DFT results

RPA@r2SCAN gives monoclinic W₂V₂BC₃ (space group Cm) (remark: doubtful: the cell and its end members may not have kept one structure) an energy of mixing from VWB2 and VWC2 in the Amm2 structure of 357.8 meV/atom.
DFT-PBEsol predicts that V2W2B3C (space group Cm) (remark: doubtful: the cell and its end members may not have kept one structure) has an energy of mixing from VWB2 and VWC2 in the Amm2 structure of 110.7 meV/atom.